Simulation summary

crystal, symmetry, case, functional, remark, result
periclase (MgO), -, "substitutional lithium on the magnesium site paired with substitutional nitrogen on the oxygen site, charge -1, spin 1/2, about C4v symmetry, nucleus: Mg with 5 O at 2.08 to 2.15 Å and 1 N at 2.10 Å, 2.1 Å from the atom with the most spin, mean of 4 alike", PBEsol on HSE06 geometries, -, magnesium-25 quadrupole coupling constant eQV_zz/h -5.83 MHz; spin density integrated over the atom's Voronoi cell -0.002 electrons
gaseous Mo(NCMe)2, -, name: bis(acetonitrile)molybdenum, ωB97M-V without VV10//ωB97X-D3(BJ), -, net dipole moment 2.91 D
"a single Bi adatom on bare cubic TaN(100), distorted", -, -, transition-state theory on rev-vdW-DF2, "the same calculation in r2SCAN+rVV10 missed its lab check on barriers; a soft, vacancy-free slab, unlike the real crystal", jump rate per path along the easiest diffusion direction at 25 °C 380000 s⁻¹; jump rate per path along the easiest diffusion direction at 100 °C 7.3e+06 s⁻¹; jump rate per path along the easiest diffusion direction at 250 °C 2.1e+08 s⁻¹; jump rate per path along the easiest diffusion direction at 400 °C 1.4e+09 s⁻¹
amorphous-phase GeSe2, -, "reaction Ge-Se + H2S → Ge-SH + H-Se of one molecule with one Ge-Se bond, at one 2.39 Å bond picked as typical, with the attacked Ge bonded to 4 Se, and the leaving Se to 1 Se and 1 Ge at an angle of 102° to the bond", r2SCAN on r2SCAN+rVV10 geometries, "barely checked against measurements; a learned potential made the glass; probably about 0.2 eV too low, to judge by coupled cluster on molecules; the highest of 3 saddles", activation energy Ea from the lowest-energy pre-reaction state at the bond 0.65 eV
gaseous SbCl3(PMe3), -, name: trichloro(trimethylphosphine)antimony, ωB97M-V//ωB97X-D3(BJ), -, proportion of Cl 3p character in the vertically ionised molecular orbital 66 %; proportion of Sb 5s character in the vertically ionised molecular orbital 20 %; proportion of Sb 5p character in the vertically ionised molecular orbital 12 %; √⟨r²⟩ of the orbital emptied upon vertical ionization 2.4 Å
wurtzite AlN, -, "substitutional calcium on the aluminum site paired with substitutional zinc on the aluminum site, charge -1, spin 1/2, about Cs symmetry, nucleus: Al with 4 N at 1.86 to 1.89 Å, 1.86 Å from the atom with the most spin, mean of 2 alike", r2SCAN on HSE06 geometries, the isotropic part lacks core polarization, a_iso(²⁷Al) -26.9 MHz; ²⁷Al anisotropic hyperfine constant b (A∥ = a + 2b) 0.56 MHz
W–O bond cleavage in WO2(OH)-OWO2OH (a cluster model of WO3) by HF in aqueous solution, -, "with 6 extra explicit water molecules and 1 M etchant, route where the new group first attaches to the metal", ωB97M-V/SMD//B3LYP-D4, "this method missed its lab check; the metal has fewer neighbors than in many solids, so may react far more easily than its film; the metal may hold too few waters; ωB97M-V's barriers on metals are below measured ones; forms with a further bridge, which can be much lower, were left out", activation free energy at 25 °C (largest rise from the reactants or any earlier minimum) 62.4 kJ/mol; log10 of the pseudo-first-order Eyring rate constant per bond in s⁻¹ at 25 °C and 1 mol/L etchant 1.9
interstitial fluorine near the Si(001)/SiO2 interface (model 2), -, "1.3 Å into the Si from interface 1, bonded to 2 Si at charge +1 and to 1 Si at charge -1, EF at the Si VBM, vs. F2 molecules", r2SCAN meta-GGA, one site in one model; includes a wider rearrangement of the stack; the defect moves or rebonds away from this site; not checked against measurements, E_form(q = 0) -3.41 eV
one additional N atom incorporated in an amorphous Ta50N32O18 matrix, -, "one supercell, top saddle on the easiest periodic (endless) path, surrounded by Ta at 1.95, 1.96, 2.02, 2.15 Å, no zero-point energy", PBEsol on rescaled r2SCAN geometries, "not checked against measurements; a site's energy may be too low, if the glass itself settled; a most stable site has a host atom moved to another place, and a lower one may have been missed; exchange with the host's own atoms wasn't searched, and may be easier; for H in metallic glasses such barriers are mostly above the measured ones; a learned potential made the glass", activation energy for diffusion 2.91 eV
"SiO2(101) (α-cristobalite, 4.9 single silanols/nm²)", -, "band of the Hf-O stretch of O bonded to Hf and Si (mixed with the Si-O stretch of O bonded to Hf and Si; one mode per cell) at the reacting site after the step Hf-O-H* + SiMe3(NMe2) → Hf-O-SiMe3* + HNMe2 (earlier: HfCl4 binds at O-H and loses Cl as HCl, then H2O replaces the grafted group's Cl with OH, releasing HCl (three times)), A_cell = 1.6 nm²", DFT (PBEsol), another conformer than in r2SCAN+rVV10; the product may have lower forms, mean bond length ⟨r⟩ of the stretching bonds 1.913 Å
ZrAl3, "I4/mmm, No. 139", "ZrAl3 prototype, tI16", DFT (PBEsol), -, lattice parameter along the a axis 3.988 Å; unit cell dimension c 17.178 Å
SiO2 on a 4H-SiC(1-100) substrate, -, O atom (bonded to 2 Si at 1.60 to 1.61 Å with an angle of 148°; 4.8 Å from the defect's centre; 2.5 Å into the amorphous SiO2 from the interface) at an O vacancy (charge 0; 5.4 Å into the amorphous SiO2 from the interface) in a stack, r2SCAN ΔSCF on HSE06 geometries, atoms' shifts narrowly missed their lab check; one small model of the interface, O 1s core-level shift with respect to the mean binding energy in the interior of a-SiO2 without the defect -0.38 eV
amorphous InGaZnO4 with 6.9 OH per nm², -, "Zr atom (in C4H13N2OZr; bonded to O and 2 N, and to 2 O of the surface) of the adsorbed product of the step O-Zr(NMe2)3* + H2O → O-Zr(NMe2)2(OH)* + HNMe2 (earlier: Zr(NMe2)4 binds at O-H and loses NMe2 as HNMe2), coverage 0.86 per nm²", HSE06 ΔSCF on r2SCAN+rVV10 geometries, "its lab check passed, but had no case like this; one small patch, and a learned potential made the glass; the surface is metastable, as it has a lower form; its calibration, in a metal, may not carry over; the product may have lower forms; less sure for a transition metal in a compound", "EB(Zr 3d5/2) (adsorbate-free surface E_vac = 0, calibrated to one experimental line) 185.96 eV"
Mo(110) with a (2×1) half-layer of O in threefold hollows, -, "band of the symmetric Mo-S stretch of SH bonded to three Mo (one mode per cell) at the reacting site after the step H2S → SH* + H* (H2S dissociates at a bond to H), A_cell = 1.1 nm²", r2SCAN+rVV10, the product may have lower forms, mean bond length ⟨r⟩ of the stretching bonds 2.506 Å; bond-parallel Cartesian force constant k∥ between the two bonded atoms 5.1 eV/Å²
ZrB2, "P6/mmm, No. 191", "vacancy-assisted antimony migration, substituting for Zr, as a complex with a vacant Zr site", PBEsol on r2SCAN geometries, not checked against measurements; may not be converged with the cell's size, solute–vacancy binding energy (positive = attractive) 0.64 eV
the reaction CH3CH(CH3)OH* → CH3CH(CH3)O* + H* on Ir(111) precovered with 1.9 (MeCp) per nm², -, 1.61 nm² cell, harmonic transition-state theory on optB88-vdW//rev-vdW-DF2, "the same calculation in rev-vdW-DF2 missed its lab check on clean surfaces' barriers; any barrier to entering the layer is left out; may be too fast, as any rise to the separated fragments isn't counted", "log₁₀ of the reaction probability per gas-surface collision at 300 °C, without blocking by the layer -2.2"
"interfacial As dangling bond backed by two Ga and one Al, with F added, in Al2O3 on As-terminated GaAs(001)", -, "1.0 Å inside GaAs from interface 2, where its bottom As-terminated (001) surface meets Al2O3", r2SCAN meta-GGA, "one site in one model; the site was built around H, so may be tight; a lower structure may be missing; the passivant doesn't stay bonded at the defect; includes a wider rearrangement of the stack; the defect moves or rebonds away from this site; not checked against measurements", "F passivation (binding) energy vs. interstitial F at 8.9 Å depth in GaAs, EF − E_VBM = 0 in GaAs, positive if bound 0.97 eV; F binding energy, interstitial reference 8.9 Å into the GaAs (positive = bound), EF at the GaAs midgap 1.40 eV"
baddeleyite-type HfO2, -, "substitutional carbon on the oxygen site paired with substitutional lanthanum on the hafnium site, 3-coordinate O site, mean O–Hf bond length 2.08 Å, spin-only moments 2 μB (charge +1) and 1 μB (charge 0), charge 0 in a higher-lying local minimum", HSE06 hybrid DFT, it has rearranged away from the named sites; one charge is never the lowest (negative U); such values missed their lab check, emission bandwidth at 0 K for electron capture by a center of charge +1 0.46 eV
TiN, Fm-3m, "(7 11 9) surface, unreconstructed, vicinal to Ti-ended (111), second lowest-energy edge termination in PBEsol at midway chemical potentials, whose least coordinated atom is Ti with 2 neighbours, stoichiometric", DFT (PBEsol), not checked against measurements, work function φ 4.14 eV
surface reaction BH2OC(CH3)(CHC(CH3)(O))_ads → acac_ads + BH2_ads on Ru(0001), -, acac: acetylacetonate, harmonic transition-state theory on optB88-vdW//rev-vdW-DF2, "the same calculation in rev-vdW-DF2 missed its lab check on barriers; a lower, chelated state may have been missed", log10 of the rate constant of the forward reaction in s⁻¹ at 200 °C 2.7; log10 of the rate constant of the forward reaction in s⁻¹ at 300 °C 4.5; log10 of the rate constant of the forward reaction in s⁻¹ at 400 °C 5.9
Al at the coincidence interface of Ir(111) with Ti(0001), -, "one solute atom per 1.02 nm², matched at 16:13 surface cells, rotated by 13.9°, Ti strained by 2.7% and 2.7%", r2SCAN meta-GGA, "this method missed its lab check; an idealized interface, with no sites tried inside the Ti; the interface's composition is only metastable; a lower structure may exist; the conductor would break within itself first", "ΔW_sep per solute atom (Rice-Wang), solute on the Ir fracture surface, negative for embrittlement -0.49 eV; change in ideal work of separation per area, solute remaining on the Ir surface -0.08 J/m^2"
W, Im-3m, "ordered alloy with Ni on 1 of 16 W sites, neutral W15Ni cell of symmetry Pm-3m", RPBE, -, average lattice constant a (per host unit cell) 3.180 Å
an extra Ag atom in organosilicate glass (SiCOH) with two methyl groups to three Si, -, mean over cells' lowest sites, HSE06 on r2SCAN geometries, not checked against measurements; the glass is a bond-switching model, (+1/0) defect level above the top of the valence band 4.30 eV; acceptor ionization energy (0/−1) 5.40 eV
amorphous InZnO_x (In/Zn = 1/2), -, "Zn atom (bonded to 4 O; 3.44 Å from the defect) at interstitial H (charge -1; as a hydroxyl; nearest metals Zn at 2.3 Å, Zn at 2.4 Å, In at 2.8 Å, Zn at 3.0 Å and In at 3.0 Å)", LAK on r2SCAN geometries, "such values missed their lab check; a learned potential made the glass; it may ionize in a larger cell; metals trap two of the electrons, and in HSE06 such forms are almost never as stable as charge +1", ⁶⁷Zn NMR quadrupolar coupling parameter C_Q 23.7 MHz
"Se-substituted β-Ga2O3 (C2/m, Se on O sites, Se/(Se+O) = 5.56 at.%, 3.2×10²¹ cm⁻³)", -, "dopants neutral and periodically arranged, site beside 3 Ga, 1 of which tetrahedral, cell fixed at undoped r2SCAN, no SOC", TASK on r2SCAN geometries, not checked against measurements, "rms electron–impurity matrix element times supercell volume at momentum transfer 0.87 Å⁻¹, 1.74 eV from the band edge 12 eV Å³"
"amorphous mixed oxide of indium, gallium and zinc in the atomic proportions 5:1:6", -, "O atom (bonded to 2 In and 1 Zn; 3.20 Å from the defect) at interstitial H (charge -1; as a hydroxyl; nearest metals Zn at 2.4 Å, In at 2.4 Å, Zn at 2.4 Å, In at 2.5 Å and Zn at 2.9 Å)", r2SCAN meta-GGA, "not checked against measurements; a learned potential made the glass; the structure isn't a minimum in HSE06; it may ionize in a larger cell; metals trap two of the electrons, and in HSE06 such forms are almost never as stable as charge +1; without the cell's charged background, about 0.2 eV higher per unit of positive charge; with the core hole its sign may differ", "ΔEB(O 1s, initial state) with respect to the pristine-film O average -0.28 eV; O 1s binding energy shift in the initial-state approximation, relative to the same atom without the defect 0.07 eV"
3C-SiC, F-43m, "S on Si's site next to a vacancy of Si, in the lowest form on its migration path", DFT (PBEsol), not checked against measurements, "P_min (q = 0), lowest principal value of the elastic dipole tensor Pij (P > 0 for expansion) -7.3 eV; intermediate eigenvalue of the elastic dipole tensor in charge state 0 (positive for lattice expansion) -4.9 eV; maximum eigenvalue of the elastic dipole tensor Pij for q = 0 (positive = expansive) 0.3 eV"
anatase TiO2, I41/amd, "Bi on Ti's site, net spin 0 μB at charge +1 and 1 μB at charge 0", DD-r2SCAN, one charge is never the lowest (negative U); such values missed their lab check, vertical photoionization energy for electron emission from charge state 0 1.92 eV
bare (10-10) surface of GaN, -, "band of the Ga-N stretch of N bonded to two C and Ga (mixed with the antisymmetric Ga-N stretch of N bonded to three Ga and Si; one mode per cell) at the reacting site after the step SiMe3(NMe2) → SiMe3* + NMe2*, A_cell = 1.0 nm²", r2SCAN+rVV10, not checked against measurements; the product may have lower forms, surface-normal component of the infrared intensity per cell 1.2 km/mol
"amorphous mixed oxide of indium, gallium and zinc in the atomic proportions 3:2:1", -, "O atom (of a hydroxyl; neighbours In at 2.26 Å (which has 6 O), In at 2.28 Å (7 O), In at 2.39 Å (6 O), In at 2.54 Å (6 O); H at 0.981 Å; 0.98 Å from the defect) at interstitial H (charge +1; as a hydroxyl; nearest metals In at 2.6 Å, In at 2.7 Å, In at 2.7 Å, Ga at 2.8 Å and In at 3.0 Å), broadening of 1 eV, energy axis shifted so the ZnO peak matches experiment", LAK with a full core hole on r2SCAN geometries, not checked against measurements; a learned potential made the glass, O K-edge σ_abs at peak 1 of 2 1.25 Mb; cross section at the 2nd of 2 maxima in the O K-edge NEXAFS 0.91 Mb
amorphous In-Zn oxide (In:Zn = 1:5), -, "9 O atoms (those within 4 Å of the defect) at interstitial H (charge -1; as H on metal; nearest metals Zn at 1.6 Å, Zn at 1.7 Å, Zn at 2.4 Å, Zn at 2.5 Å and In at 3.1 Å)", r2SCAN meta-GGA, "not checked against measurements; a learned potential made the glass; usually not the lowest form at this charge; without the cell's charged background, about 0.2 eV higher per unit of positive charge", mean initial-state chemical shift in O 1s binding energy with respect to the same sites in the defect-free host -0.19 eV
fluorinated α-Al2O3 (0001) surface with an F coverage of 10.2 nm⁻², -, "reaction Al(NH2)3* → Al vacancy + Al(NH2)3(g) at a top Al atom (originally bonded to 3 F and 3 O), for a reconstructed variant of the surface, lateral cell area 1.37 nm²", ωB97M-V//r2SCAN+rVV10, "not checked against measurements; the surface has many rebuilt forms, and lower ones may exist", ΔE_des of the etch product 6.61 eV